DFT results

compound, symmetry, system, method, remark, result
amorphous In-Ga oxide (In:Ga = 1:2), -, "In atom (neighbours O at 2.07, 2.10, 2.11, 2.20 and 2.30 Å; nearest metal Ga at 3.10 Å; 2.27 Å from the defect) at an O vacancy (charge +1; the missing O was bonded to 1 In and 2 Ga; nearest metals Ga at 1.8 Å, Ga at 2.0 Å, In at 2.3 Å, In at 3.3 Å and Ga at 3.5 Å)", HSE06 on r²SCAN geometries, not checked against measurements; a learned potential made the glass; it may ionize in a larger cell; this method's Ga and In couplings were 30 to 70% too small in two measured radicals; the isotropic part lacks core polarization; this form is never the stable one in HSE06, A_iso(¹¹⁵In) 215 MHz; A_min(¹¹⁵In) (hyperfine principal value of smallest magnitude) 208 MHz; ¹¹⁵In A-tensor principal value (middle by absolute value) 208 MHz; ¹¹⁵In A-tensor principal value (largest by absolute value) 230 MHz
"TiN (100), bare", -, "(2,4-dimethylpentadienyl)(ethylcyclopentadienyl)ruthenium adsorbed on a full inhibitor layer of butanal (bound by butanal → C4H7O* + ½ H2; 5.6 per nm²), cell footprint 1.78 nm², gas pressure set to 10 Pa", transition-state theory on optB88-vdW//r²SCAN+rVV10, not checked against measurements; with estimated vibrations, "base-10 logarithm of the equilibrium fractional coverage of the intact adsorbate at 250 °C, without reactions -7.6"
non-crystalline InGaZnO4, -, "Zn atom (bonded to 5 O; 3.89 Å from the defect) at an O vacancy (charge 0; the missing O was bonded to 1 In, 1 Ga and 2 Zn; nearest metals Zn at 1.5 Å, Ga at 2.0 Å, Zn at 2.3 Å, In at 2.9 Å and Ga at 3.3 Å)", HSE06 on r²SCAN geometries, such values missed their lab check; a learned potential made the glass, C_Q(⁶⁷Zn) 13.8 MHz
"silicon (100)-(2×1) with a single hydrogen on each dimer atom, after 0.8 H per nm² are replaced by bromine", -, 1.18 nm² surface cell, r²SCAN+rVV10, -, "pre-modification mean Bader charge of surface Si that becomes bonded to 1 added Br 0.68 e; ⟨q_Bader⟩ after modification, surface Si coordinated by 1 added Br 0.50 e; d_bb(Si–Si), mean over intact back bonds, before modification, surface Si bonded to 1 added Br 2.373 Å; post-modification average Si–Si back-bond distance (unbroken bonds) at surface Si sites with 1 added Br 2.371 Å"
zircon (ZrSiO4), -, phosphorus-for-zirconium substitution (P_Zr), HSE06, a charge may not be stable; the carriers may be the host's own; the host's gap may be too narrow; this method missed its lab check, (-/2-) charge transition level above the VBM 6.16 eV; (-/2-) charge transition level below the CBM 0.29 eV; (2-/3-) charge transition level above the VBM 6.22 eV; (2-/3-) charge transition level below the CBM 0.23 eV
fluorinated α-Al2O3(0001) with 10.2 F/nm², -, "ligand transfer F* + SiHCl(CH3)2 → Cl* + SiHF(CH3)2, which hands Cl to a top Al atom (originally bonded to 2 O and 2 F), 1.37 nm² surface cell", transition-state theory on ωB97M-V//r²SCAN+rVV10, r2SCAN+rVV10 missed its lab check on barriers; the starting site has a lower form, "log10(rate/s⁻¹) per free site, from the gas at 1 Torr and 150 °C 3.1; log10(rate/s⁻¹) per free site, from the gas at 1 Torr and 250 °C 2.6; log10(rate/s⁻¹) per free site, from the gas at 1 Torr and 350 °C 2.3; log10 of the rate constant (s⁻¹) from the adsorbed state at 150 °C 6.6; log10 of the rate constant (s⁻¹) from the adsorbed state at 250 °C 7.7; log10 of the rate constant (s⁻¹) from the adsorbed state at 350 °C 8.5"
gas-phase reaction GaCl2I → GaClI + Cl, -, -, a collision-limit estimate on ωB97M(2)//PBE0-D3(BJ), not checked against measurements, common logarithm of an upper bound on the high-pressure-limit rate constant in s⁻¹ at 200 °C -26.5; common logarithm of an upper bound on the high-pressure-limit rate constant in s⁻¹ at 300 °C -18.9; common logarithm of an upper bound on the high-pressure-limit rate constant in s⁻¹ at 400 °C -13.6
Me-amd adlayer on Ru(0001), -, "1.59 nm² cell, Me-amd: N,N'-dimethylacetamidinate", RPBE//rev-vdW-DF2, not checked against measurements, "coverage-dependent average formation energy per adsorbate, θ = 0.6 nm⁻², relative to CH4, NH3 and H2 in the gas phase 4.85 eV; coverage-dependent average formation energy per adsorbate, θ = 1.3 nm⁻², relative to CH4, NH3 and H2 in the gas phase 4.97 eV; coverage-dependent average formation energy per adsorbate, θ = 1.9 nm⁻², relative to CH4, NH3 and H2 in the gas phase 5.06 eV; coverage-dependent average formation energy per adsorbate, θ = 2.5 nm⁻², relative to CH4, NH3 and H2 in the gas phase 5.18 eV; coverage-dependent average formation energy per adsorbate, θ = 3.1 nm⁻², relative to CH4, NH3 and H2 in the gas phase 5.41 eV; coverage-dependent average formation energy per adsorbate, θ = 3.8 nm⁻², relative to CH4, NH3 and H2 in the gas phase 5.78 eV"
a 2-atom Pt cluster on Ag(111), -, lowest flat-lying form, r²SCAN+rVV10, -, "smallest Pt-Pt separation within the cluster 2.54 Å; shortest adsorbate–Ag(surface) distance 2.62 Å; overall charge state of the cluster from Bader charge analysis -0.67 e; cluster-projected net spin moment, Hirshfeld scheme 0.4 Bohr magnetons; binding energy of the cluster to the surface, relative to the free cluster in the same frozen geometry (positive if bound) 5.56 eV"
a free-standing (100) film of 6 cation layers cut from non-polar orthorhombic (Pbcn) ZrO2, -, "indexed on a 5.0 × 5.6 × 5.2 Å cell, with 2 H2O taken up on each face per 29 Å² cell", LDA on r²SCAN+rVV10 geometries, not checked against measurements; the Pbcn crystal isn't quite a minimum; sensitive to the arrangement of H, magnitude of the vacuum-level offset between the two faces 0.00 eV
4H-SiC(0001) with 1.0 F atoms/nm² in place of OH in an initial monolayer of one OH per surface Si, -, "reaction OH(surface) + HF(g) → F(surface) + H2O(g), 0.98 nm² surface cell", RPBE//r²SCAN+rVV10, r2SCAN+rVV10 missed its lab check on metals; on the hexagonally stacked one of this polytype's two terraces; the starting surface has a lower form, average reaction energy from zero to this coverage -0.30 eV
cubic indium(III) arsenide, F-43m, "Te_As at the (110) APB, with an in-plane translation away from the ideal structure, q = +1", HSE06 on r²SCAN geometries, not checked against measurements, segregation energy at the site closest to the fault plane (negative = bound) 0.252 eV; segregation energy at the lowest-energy site near the fault (negative = bound) 0.000 eV
gas-phase DEA pathway from AsH2(SiH3) to the fragment anion SiH3⁻ and its neutral counterpart AsH2, -, -, r²SCAN-D4//ωB97X-D3(BJ), not checked against measurements, thermochemical threshold E_th(0 K) 1.35 eV
gas-phase dissociation HfF4(PH3)⁺ (in loosely held pieces) → HfF3(PH3) + F⁺, -, -, ωB97M-V//ωB97X-D3(BJ), not checked against measurements, E_diss at 0 K 14.64 eV
oxidation reaction between H2SO5(aq) and the silicon-carbon bond of Si(OH)3-CH3 (cluster representation of a low-permittivity organosilicate), -, "3 extra explicit H2O, preassociated etchant at 1 mol/L, multistep oxidation", LC-ωPBE-D3(BJ)/SMD//B3LYP-D4, this method missed its lab check, "relative Gibbs energy of the pre-reactive complex (25 °C, separated reactants as zero) 13.2 kJ/mol; Gibbs activation energy ΔG‡ of TS1 measured from the separate reactants (2 H transfers with formation of the Si-O bond, 25 °C) 73.4 kJ/mol; Gibbs free energy of the intermediate (adduct) relative to the separated reactants at 25 °C 60.5 kJ/mol; Gibbs energy of the second transition state relative to the separated reactants (C-O forms, Si-C breaks, O-O breaks and 2 H transfers, 25 °C) 179.4 kJ/mol; ΔG of the product complex vs. separated reactants (25 °C) -336.1 kJ/mol"
bare (110) face of molybdenum, -, "trimethylindium adsorbed on a full inhibitor layer of (dimethylamino)trimethylsilane (bound by SiMe3(NMe2) → SiC5H14N* + ½ H2; 2.0 per nm²), less one molecule per cell,, 1.54 nm² supercell", optB88-vdW//r²SCAN+rVV10, not checked against measurements, E_ads of the molecule (negative = bound) -0.71 eV
gaseous MoCl5(NHtBu), -, name: (tert-butylamido)pentachloromolybdenum, B2GP-PLYP-D3(BJ)//ωB97X-D3(BJ), not checked against measurements, anion VDE (anion is a weakly bound complex of fragments) 3.71 eV
amorphous SiO2 with a surface F coverage of 4.1 nm⁻², -, "etch step (*O)SiF3 + CHF3(g) → *OCHF2 + SiF4(g) (CHF3 breaking the last Si-O back bond; once the site has reacted with 1 HF), Si site, reactant r(Si-F) = 1.56, 1.57, 1.57 Å and r(Si-O) = 1.61 Å, rupture of the 1.61 Å bond, A_cell = 1.45 nm²", HSE06-D3(BJ)//r²SCAN+rVV10 with a ωB97M-V cluster correction, "r2SCAN+rVV10 missed its lab check on barriers; one patch of a glass that a learned potential made; one site of one small amorphous model; the surface is metastable, as it has a lower form", "activation barrier relative to the adsorbed reactants 2.57 eV; ΔE_TS vs. isolated reactants 2.39 eV; reverse barrier height measured from the adsorbed product state 2.62 eV; max(E_later − E_earlier) over all pairs of states on the reaction pathway, desorption included 2.57 eV"
"hydroxylated monoclinic HfO2(001), with 7.6 bridging OH per nm²", -, "reaction O-H* + WF6 → O-WF5* + HF (first ligand exchange), 1.06 nm² supercell", transition-state theory on r²SCAN+rVV10, this method missed its lab check on barriers; a barrierless path may exist; other bonds change too; the saddle may be that of another motion, "log10(r/s⁻¹) per free site from the gas at 1 Torr and 400 °C 3.6; log10 of the rate constant of crossing the barrier in s⁻¹ (from an intermediate, 100 °C) -0.3; log10 of the rate constant of crossing the barrier in s⁻¹ (from an intermediate, 200 °C) 2.4; log10 of the rate constant of crossing the barrier in s⁻¹ (from an intermediate, 300 °C) 4.2; log10 of the rate constant of crossing the barrier in s⁻¹ (from an intermediate, 400 °C) 5.5"
the reaction Si2H6* → SiH3SiH2* + H* on Ir(111) precovered with 3.1 acac per nm², -, "1.61 nm² cell, acac: acetylacetonate", RPBE//rev-vdW-DF2, "it may split as it lands; the layer has a lower arrangement that the search missed; the barrier may be too high, as the path starts above the reactants' lowest state; the layer rearranges into a higher form than its reference, and a lower one may exist; the search may have missed a lower arrangement of the layer; the saddle is mainly another motion than the bond's breaking; the reactant is unbound in this method, so this means little", "intrinsic activation energy of the surface step, from the adsorbed reactant 1.54 eV"
R-stacked MoSe2(top)/WSe2(bottom) bilayer in the AbA BcB registry, -, "stacking read from the bottom up, capitals denote anions, lattice-matched by strain, electrostatically doped in a symmetric double-gate geometry, carrier temperature 300 K, ions clamped", rev-vdW-DF2, not checked against measurements, fraction of carriers in layer 1 from the bottom at an electron density of 0.3×10¹³ cm⁻² 0.32; fraction of carriers in layer 2 from the bottom at an electron density of 0.3×10¹³ cm⁻² 0.68; fraction of carriers in layer 1 from the bottom at an electron density of 1×10¹³ cm⁻² 0.33; fraction of carriers in layer 2 from the bottom at an electron density of 1×10¹³ cm⁻² 0.67; fraction of carriers in layer 1 from the bottom at an electron density of 3×10¹³ cm⁻² 0.36; fraction of carriers in layer 2 from the bottom at an electron density of 3×10¹³ cm⁻² 0.64
aluminum nitride, -, "aluminum monovacancy (V_Al), charge -1, spin 1, about Cs symmetry, nucleus: N with 3 Al at 1.79 to 1.82 Å, 3.37 Å from the atom with the most spin, mean of 2 alike", DD-PBE0 on HSE06 geometries, -, ¹⁴N Fermi contact hyperfine constant 4.33 MHz; ¹⁴N anisotropic hyperfine constant b (A∥ = a + 2b) 2.57 MHz; atomic spin population (Voronoi partitioning) 0.107 electrons
β-Si3N4(0001) with 6.0 NH2 and 6.0 NH per nm², -, "reaction N-H* + SiMe3(NHSiMe3) → N-SiMe2(NHSiMe3)* + CH4 (first ligand exchange), 1.50 nm² cell", r²SCAN+rVV10, charges from the smooth valence density, Bader charge on the reacting N atom in the transition state -1.88 e; Bader charge on the reacting H atom in the transition state 0.47 e; Bader charge on the reacting Si atom in the transition state 2.88 e; Bader charge on the reacting C atom in the transition state -0.39 e
rock salt Al0.67Sc0.33N with compensating vacancies on 4.17% of the cation sites and compensating vacancies on 4.17% of the N sites, -, "stress-free, one quasi-random Al30Sc16N46 cell", HSE06 on r²SCAN+rVV10 geometries, the same calculation in r2SCAN+rVV10 missed its lab check, relative energy with respect to the wurtzite phase 53.3 meV per formula unit